First-principles data

1. GaAlAs2 (P3m1), Zn substituting for Al (site 3 of 3), 1 in 9: DFT (PBEsol) substitution energy 1.09 eV
2. ZnMgO2 (Pm, monoclinic), Cu_Mg center (site 3 of 3), site fraction 1/6: r2SCAN meta-GGA substitution energy 5.05 eV
3. HfTiSe2Te2 (P2/m), Br substituting for Se, 1 in 8: optB88-vdW substitution energy -0.46 eV
4. GeSi9 (Cm, monoclinic), Ga_Si center (site 6 of 9), site fraction 1/27: r2SCAN meta-GGA (remark: doubtful: it includes the strain energy of another functional's geometry) substitution energy 0.66 eV
5. Hf3ZrC4 (Pmmm), Sc substituting for Zr, 1 in 4: r2SCAN meta-GGA substitution energy 0.88 eV
6. Cu2GeSe3 (Cm, monoclinic), In_Ge center, site fraction 1/5: PET-OMat-S (machine-learned potential) substitution energy -0.67 eV
7. W2MoS6 (P1), Ta substituting for Mo, 1 in 4: MACE-MPA-0+D3(BJ) (machine-learned potential) substitution energy -0.45 eV
8. Ag3AsO4 (P-43n, cubic), Si_As center, site fraction 1/4: PET-OMat-S (machine-learned potential) substitution energy -3.48 eV
9. WSi2 (Immm, orthorhombic), In_Si center, (100)-oriented, in-plane biaxial strain of -0.5%, 1 of 18 sites doped: r2SCAN meta-GGA (remark: doubtful: it includes the strain energy of another functional's geometry) substitution energy 2.66 eV
10. SnSi11 (P3m1, trigonal), Sb_Si center (site 7 of 11), site fraction 1/44: DFT (PBEsol) (remark: doubtful: it includes the strain energy of another functional's geometry) substitution energy 0.91 eV
11. B2 YZn (Pm-3m), Hg substituting for Zn, 1 in 16: optB88-vdW (remark: doubtful: it includes the strain energy of another functional's geometry) substitution energy -0.29 eV
12. Al2CS (R3m, rhombohedral), P_C center, (0001) biaxial strain ε_∥ = -3.6% (ordered-cell indexing), 1 of 7 sublattice sites: PBEsol+D3 (remark: doubtful: it includes the strain energy of another functional's geometry) substitution energy -0.24 eV